Relaxed structures from a DFT study of an O vacancy near the interface of amorphous Al2O3 on ZnO(11-20)

They can include metastable forms and reference structures, such as a clean host or a free molecule. Learned potentials proposed many of the starting structures, and made any amorphous part.

A periodic cell (Al100O277Zn128, charge +2), relaxed in HSE06:
505
Lattice="11.2082 10.4233 0 -11.2082 10.4233 0 0 0 24.4161" pbc="T T T"
Zn 7.514 13.147 0.235
Zn -3.679 13.111 0.257
O -7.276 7.167 0.504
O 3.935 7.166 0.502
O -1.501 1.74 0.56
Zn 3.828 5.162 0.599
O -3.66 10.048 0.581
O 7.562 10.052 0.577
Zn -1.668 10.214 0.591
Zn 9.56 10.21 0.559
O -1.562 12.178 0.585
Zn 3.829 15.588 0.611
O -3.658 4.619 0.704
O 1.861 4.628 0.731
O -3.648 15.021 0.694
O 1.861 15.049 0.749
Zn 1.859 2.628 0.766
O -1.739 7.282 0.829
Zn -3.579 7.926 0.807
Zn 1.983 7.918 0.76
Zn 7.636 7.937 0.807
O -9.217 9.818 0.79
O 1.996 9.818 0.812
O -7.431 12.505 0.821
O 3.775 12.513 0.847
Zn 1.856 13.05 0.793
O -1.733 17.713 0.816
Zn 1.984 18.341 0.759
Zn -1.898 5.252 0.919
Zn -7.472 10.496 0.91
Zn 3.738 10.503 0.926
Zn -1.897 15.678 0.914
Zn -0.857 2.531 2.242
Zn -6.382 7.818 2.248
Zn 4.827 7.816 2.244
O -4.495 12.51 2.196
O 6.72 12.518 2.193
Zn -4.568 15.626 2.239
O 4.727 4.656 2.272
Zn -4.57 5.216 2.256
O 6.682 7.206 2.335
O -6.344 9.809 2.323
O -0.831 9.788 2.341
O 4.874 9.808 2.331
O 10.381 9.78 2.32
Zn -10.175 10.413 2.335
Zn -4.488 10.555 2.293
Zn 6.727 10.566 2.285
Zn -0.866 12.958 2.257
O 4.728 15.085 2.284
O 1.046 1.98 2.372
O -0.803 4.531 2.36
Zn 1.033 5.238 2.448
O -4.527 7.217 2.352
O 1.118 7.192 2.421
Zn -0.735 7.831 2.419
Zn 1.03 10.411 2.352
O 1.032 12.402 2.391
Zn -6.338 13.11 2.376
Zn 4.878 13.117 2.392
O -0.805 14.96 2.36
O 1.121 17.615 2.425
Zn -0.732 18.249 2.414
Zn 1.033 15.661 2.462
Zn 7.619 13.064 3.848
O -1.728 1.976 3.919
O -3.619 4.612 3.922
Zn 3.873 5.238 3.941
O -7.297 7.223 3.905
O 3.91 7.219 3.898
Zn 7.623 7.817 3.936
O -3.597 9.813 3.897
O 7.614 9.804 3.887
Zn -7.304 10.421 3.948
Zn 9.483 10.42 3.936
O -7.302 12.408 3.943
O -1.732 12.405 3.937
Zn -3.595 13.055 3.852
O -3.622 15.03 3.913
Zn 2.026 2.588 3.968
O 2.02 4.57 3.993
Zn -1.744 5.187 3.986
O -1.716 7.17 3.995
Zn -3.583 7.825 3.959
Zn 2.043 7.849 4.009
O -9.181 9.822 3.972
O 2.028 9.821 3.988
Zn -1.729 10.425 3.963
Zn 3.904 10.419 3.952
O 3.905 12.405 3.95
Zn 2.025 13.008 3.982
O 2.022 14.991 4.002
Zn -1.748 15.603 3.986
Zn 3.874 15.668 3.951
O -1.718 17.589 3.995
Zn 2.046 18.274 4.012
Zn -0.773 2.587 5.529
Zn -4.514 5.217 5.546
Zn -6.36 7.819 5.541
Zn 4.832 7.809 5.537
Zn -4.491 10.425 5.541
Zn 6.708 10.426 5.516
O -4.49 12.409 5.523
O 6.715 12.403 5.511
Zn -4.518 15.616 5.539
O 1.099 1.971 5.6
O -0.774 4.565 5.588
O 4.815 4.589 5.556
Zn 1.092 5.195 5.615
O -4.5 7.195 5.59
O 1.108 7.177 5.618
O 6.697 7.178 5.563
Zn -0.768 7.803 5.593
O -6.362 9.796 5.555
O -0.78 9.785 5.584
O 4.844 9.786 5.562
O 10.431 9.775 5.559
Zn -10.117 10.416 5.584
Zn 1.087 10.414 5.599
O 1.097 12.393 5.611
Zn -6.361 13.027 5.555
Zn -0.777 13.004 5.551
Zn 4.845 13.032 5.561
O -0.776 14.99 5.59
O 4.821 15.013 5.559
Zn 1.092 15.615 5.62
O 1.107 17.599 5.624
Zn -0.764 18.217 5.589
Zn 7.656 7.796 7.126
O 7.648 9.769 7.141
Zn -3.542 12.997 7.141
Zn 7.663 13.014 7.122
O -1.681 1.948 7.178
Zn 2.056 2.585 7.204
O -3.562 4.564 7.151
O 2.044 4.564 7.227
Zn -1.691 5.183 7.218
Zn 3.906 5.193 7.191
O -7.276 7.18 7.179
O -1.694 7.162 7.214
O 3.926 7.177 7.189
Zn -3.56 7.801 7.203
Zn 2.047 7.794 7.225
O -9.162 9.78 7.194
O -3.555 9.779 7.157
O 2.036 9.774 7.213
Zn -7.288 10.408 7.168
Zn -1.685 10.387 7.233
Zn 3.899 10.406 7.162
Zn 9.519 10.395 7.184
O -7.279 12.392 7.184
O -1.673 12.373 7.204
O 3.919 12.385 7.182
Zn 2.044 13.002 7.222
O -3.564 14.986 7.154
O 2.041 14.982 7.23
Zn -1.69 15.589 7.219
Zn 3.904 15.625 7.185
O -1.687 17.584 7.244
Zn 2.072 18.224 7.218
Zn 6.706 10.427 8.732
Zn -0.723 2.57 8.771
O -0.743 4.538 8.834
O 4.855 4.573 8.821
Zn -4.499 5.175 8.756
O -4.476 7.148 8.845
O 6.748 7.168 8.827
Zn -6.337 7.794 8.798
Zn -0.751 7.764 8.816
Zn 4.866 7.808 8.785
O -6.337 9.772 8.773
O 4.854 9.777 8.784
O 10.463 9.75 8.811
Zn -10.083 10.411 8.807
Zn -4.456 10.379 8.798
Zn 1.105 10.392 8.833
O -4.437 12.37 8.798
O 6.743 12.388 8.772
Zn -6.302 13.005 8.771
Zn -0.736 12.96 8.824
Zn 4.873 13.023 8.772
O -0.75 14.954 8.84
O 4.834 14.993 8.815
Zn -4.484 15.591 8.767
Zn -0.646 18.202 8.783
O 1.153 1.966 8.862
Zn 1.129 5.147 8.866
O 1.124 7.133 8.856
O -0.749 9.743 8.864
O 1.148 12.375 8.878
Zn 1.126 15.566 8.861
O 1.178 17.557 8.869
Zn 7.958 7.898 10.09
O -3.56 4.528 10.346
O 7.702 9.77 10.317
O -1.627 1.934 10.421
O -7.241 7.128 10.427
O -1.637 7.064 10.431
O 3.952 7.148 10.421
Zn 2.03 7.75 10.443
O -9.156 9.742 10.394
O -3.493 9.654 10.351
O 2.058 9.718 10.419
Zn -7.294 10.406 10.36
Zn 3.884 10.451 10.35
O -7.208 12.4 10.403
O 3.977 12.411 10.409
Zn -3.475 12.965 10.401
Zn 7.702 12.981 10.371
O -3.537 14.978 10.352
Zn 3.903 15.574 10.44
Zn 2.132 2.579 10.468
O 2.084 4.573 10.5
Zn -1.668 5.074 10.493
Zn 3.966 5.152 10.463
Zn -3.504 7.689 10.452
Zn 9.585 10.396 10.45
O -1.62 12.273 10.467
Zn 2.093 12.988 10.5
O 2.022 14.98 10.512
Zn -1.656 15.535 10.479
O -1.553 17.556 10.486
Zn 2.122 18.203 10.46
Zn -1.632 10.267 10.565
O -6.321 9.706 11.92
Zn -0.554 2.392 11.997
Zn -4.434 5.078 12.03
O 4.91 9.83 11.955
Zn -4.42 10.117 12.027
Zn 6.802 10.247 12.028
O -4.458 12.13 11.985
O 6.785 12.272 12.045
Zn -0.594 12.829 12.042
O 1.334 1.841 12.14
O -0.671 4.358 12.093
Zn -0.745 7.593 12.089
Zn -6.342 7.719 12.08
Zn 4.432 7.994 12.058
O 10.495 9.781 12.102
Zn -9.979 10.306 12.121
Zn -6.297 12.924 12.064
Zn 4.869 12.937 12.093
O -0.733 14.828 12.083
O -6.172 15.027 12.13
O 4.851 14.957 12.117
Zn -4.231 15.451 12.135
Zn -0.67 18.236 12.084
Zn 1.18 5.075 12.236
O 1.232 7.141 12.249
O -0.672 9.567 12.22
Zn 1.198 10.238 12.154
O 1.29 12.215 12.159
Zn 1.1 15.56 12.2
O 1.209 17.622 12.238
O -4.477 7.061 12.251
O -3.129 14.212 13.026
O -3.2 4.124 13.142
O 7.98 9.206 13.144
O -2.796 16.635 13.075
O -1.972 6.497 13.233
O -3.14 9.241 13.207
O 2.712 9.336 13.188
O -8.579 9.443 13.237
O 2.54 4.176 13.375
O 3.766 6.794 13.433
O -1.899 11.825 13.432
O 9.292 11.947 13.417
O -7.441 12.034 13.381
O 3.691 12.06 13.395
Al -3.491 12.613 13.392
Al 7.749 12.871 13.438
O 2.374 14.647 13.433
O 3.714 17.227 13.417
Al -7.057 10.313 13.503
Al -1.549 4.81 13.649
Al 4.062 5.036 13.611
Al -3.352 7.542 13.592
Al 2.249 7.715 13.634
Al 4.106 10.371 13.608
Al -1.703 15.159 13.63
Al 3.947 15.471 13.624
Al 2.262 18.214 13.597
Al 2.221 2.412 13.766
Al 9.565 10.01 13.776
Al 2.134 12.839 13.779
Al -1.605 9.914 13.91
Al 8.216 7.678 13.977
O -1.256 18.531 14.182
O 0.493 13.31 14.33
O 0.02 15.999 14.309
O 0.6 2.857 14.369
O 0.255 5.541 14.368
O -5.699 9.902 14.457
O 5.488 9.989 14.528
O -0.148 0.215 14.592
O -0.095 10.663 14.629
Al -0.801 1.939 14.835
O -4.487 12.322 14.796
O 6.804 12.399 14.836
O 4.879 14.625 14.845
O -1.274 8.325 14.86
Al -0.846 12.328 14.851
O -6.24 14.677 14.897
O -1.662 3.696 15.076
O 1.35 8.109 15.121
O -1.76 14.097 15.106
Al -0.149 17.525 15.128
O 1.287 18.551 15.092
Al -0.078 7.053 15.17
Al 1.237 14.812 15.208
Al 1.284 4.334 15.331
O -3.696 7.32 15.338
Al -4.437 10.59 15.387
Al 6.802 10.659 15.394
O 8.564 10.256 15.465
O -2.658 10.375 15.544
O 7.593 7.27 15.556
O 2.768 5.555 15.739
Al 0.99 9.845 15.737
Al -10.217 9.877 15.701
O -8.798 10.83 15.694
O 2.452 10.758 15.679
O 2.457 13.397 15.732
O 2.713 15.976 15.671
O 2.542 3.004 15.764
Al -5.08 13.566 15.92
Al 6.122 13.631 15.944
O -4.371 4.845 16.241
Al 3.732 14.551 16.237
Al 3.791 4.164 16.288
O -6.264 7.665 16.335
Al -2.243 7.782 16.292
Al -4.909 6.517 16.416
O 4.99 7.696 16.358
O -4.327 15.19 16.425
O -1.11 1.788 16.578
Al 6.223 6.423 16.601
O -1.035 12.231 16.622
O -0.928 17.138 16.643
O -0.915 6.63 16.652
Al -1.237 3.55 16.791
Al 3.144 11.916 16.84
Al -1.173 13.987 16.756
O 0.356 14.864 16.803
O 0.366 4.343 16.897
Al -8.052 11.925 16.862
O -6.564 13.115 16.945
O 4.608 13.082 16.893
Al -2.507 17.791 16.932
Al 3.439 6.766 16.999
Al 3.432 17.139 16.986
O -4.902 10.356 17.058
O 6.379 10.469 17.09
Al -1.743 10.6 17.096
Al 9.443 10.557 17.055
O -0.109 9.726 17.224
O -0.109 20.141 17.164
O -3.979 12.917 17.297
O 7.232 13.173 17.351
O 4.627 5.426 17.491
O 4.493 15.747 17.463
Al -6.213 9.082 17.627
Al 5.028 9.142 17.626
O 1.732 6.828 17.736
O -2.496 8.765 17.7
O 1.731 17.233 17.724
O -7.299 10.462 17.836
O 3.928 10.499 17.838
Al -3.798 4.565 17.901
O 8.837 8.842 17.869
Al -3.755 14.536 17.937
Al 0.186 5.913 17.996
O -4.024 6.57 17.989
O 7.331 6.826 18.013
Al 0.228 16.315 17.987
O -2.026 4.421 18.136
O -2.03 14.756 18.119
Al 7.022 11.698 18.243
Al -4.214 11.482 18.267
O -7.346 7.867 18.425
O 3.872 7.918 18.416
O -9.062 12.022 18.422
O 2.136 12.031 18.42
O -2.527 11.104 18.637
O 8.675 11.187 18.596
O 2.798 4.161 18.798
Al -0.179 19.434 18.823
Al -3.633 8.063 18.875
Al -0.113 9.026 18.877
O 2.766 14.569 18.927
Al 4.516 4.465 19.029
Al 7.584 8.301 19.033
Al 4.494 14.91 19.045
Al 1.33 3.061 19.079
O -0.516 7.302 19.135
O -0.551 17.685 19.116
Al 2.354 7.677 19.156
O -5.077 9.088 19.151
O 6.092 9.183 19.195
Al -8.413 10.54 19.177
Al 2.826 10.578 19.188
Al 1.322 13.457 19.161
O -4.95 14.477 19.229
O 6.253 14.607 19.228
Al 2.337 18.072 19.157
O -0.34 2.406 19.337
O -9.624 9.229 19.275
O 1.627 9.264 19.304
O 0.41 4.758 19.411
O -0.34 12.777 19.417
O 0.345 15.13 19.354
Al -1.237 3.96 19.734
Al -1.252 14.336 19.745
O -4.933 11.823 19.938
O 6.283 11.933 19.931
Al -1.531 11.651 20.109
Al 9.688 11.702 20.059
O -0.826 9.928 20.215
O 10.371 9.952 20.18
O -2.56 2.791 20.292
O -2.598 13.169 20.267
O 2.181 6.657 20.485
O -3.069 7.713 20.494
Al -5.526 10.202 20.472
Al 5.686 10.328 20.498
Al 6.98 13.584 20.513
O 2.157 17.039 20.485
Al 2.309 4.827 20.647
O 8.16 7.772 20.575
O -7.326 10.273 20.639
Al -4.264 13.474 20.574
O 4.185 4.747 20.75
Al -1.417 6.966 20.655
O 3.888 10.349 20.662
Al 2.374 15.215 20.719
Al -1.423 17.351 20.655
O 1.799 3.05 20.839
O 4.214 15.148 20.796
O -1.723 5.234 20.898
O 1.761 13.469 20.915
O -1.771 15.627 20.884
O -4.318 4.393 21.802
O -0.178 7.643 21.77
O -4.578 9.622 21.838
O 6.621 9.67 21.845
O -4.366 14.768 21.796
O -0.187 17.995 21.762
O -1.064 1.203 21.942
Al -0.341 20.387 21.938
Al -0.336 9.915 21.975
O -9.835 10.599 22.006
O 1.368 10.583 22.046
O -1.091 11.58 21.98
Al 5.265 5.072 22.093
O -5.758 6.836 22.143
Al 1.598 7.099 22.141
Al -4.115 7.77 22.118
Al 5.3 15.5 22.119
Al 1.593 17.505 22.145
Al 1.657 1.981 22.175
O 5.453 6.83 22.151
Al 7.089 7.776 22.154
Al 1.633 12.38 22.233
O 1.822 5.278 22.343
Al -8.091 10.103 22.329
Al 3.121 10.115 22.349
O 1.857 15.695 22.39
Al -2.547 4.945 22.497
O -8.291 8.266 22.521
O 2.93 8.277 22.522
Al -2.575 15.346 22.502
O -7.908 11.99 22.697
O 3.286 11.995 22.739
O -2.725 6.789 22.772
O -2.753 17.175 22.796
O -2.425 3.305 23.102
O -2.441 13.701 23.071
Al -1.081 2.283 23.351
Al -6.64 7.918 23.398
Al 4.567 7.924 23.401
Al -1.103 12.686 23.37
O -1.048 19.641 23.397
O 0.684 2.781 23.462
O -1.042 9.217 23.454
O 0.658 13.17 23.512
O -6.604 14.581 23.478
O 4.635 14.586 23.503
Al -0.985 17.777 23.533
O -0.905 5.321 23.581
Al -0.982 7.36 23.552
O -6.702 9.8 23.551
O 4.507 9.809 23.569
Al -4.857 10.147 23.6
Al 6.351 10.166 23.608
O -5.09 11.984 23.608
O 6.113 11.996 23.633
O -0.906 15.722 23.577
Al -6.658 12.805 23.652
Al 4.546 12.815 23.677
Al 0.844 5.083 23.753
O -4.83 8.236 23.805
O 6.378 8.252 23.806
Al 0.842 15.514 23.778
O 0.876 6.985 23.901
O 0.863 17.408 23.909
